When NH adsorbed on TiN(111), with a full layer of NH in the places of the next N (molecular adsorbate, areal density 1.08 nm⁻²) is calculated with r2SCAN+rVV10 (remark: an idealized termination; a bond of the surface opens), the shortest interfacial N-Ti bond, adsorbate N to substrate Ti is 1.71 Å and the largest change in nitrogen-hydrogen bond length on adsorption is -0.029 Å.